DFT results

Calculations on PbTeSe$_3$ (space group R3c) with G0W0@r2SCAN (with r2SCAN's spin-orbit coupling added) yield a theoretical minimum direct band gap (G0W0+SOC) of 1.06 eV and a theoretical offset of the smallest direct gap above the band gap in G0W0 with SOC of 0.00 eV. With DFT (r2SCAN), we obtain for Ti$_2$Ni$_3$Si (space group P6$_3$/mmc) a maximum local magnetic moment of 0.57 μ_B, a magnetic polarization J of 0.26 T, a spin polarization ratio at the Fermi energy (absolute value) of 42 % and an energy change from FM to the most stable non-FM ordering of 5 meV per magnetic atom. With hybrid DFT (HSE06), we obtain for Mn$_2$Cr(BO$_3$)$_3$ (space group C2/c) (remark: the magnetic order is undecided) a maximum local magnetic moment of 3.31 μ_B and a magnetic polarization J of 0.00 T. With DFT (r2SCAN), we obtain for Hf$_4$BN$_3$ (space group Pm$\bar{3}$m) a ρ$_{calc}$ of 13.15 g/cm^3, an energy relative to competing phases of 0 meV atom⁻¹, a cohesive energy per atom of 7.42 eV/atom and a density of states at the Fermi level of 0.26 per eV per atom.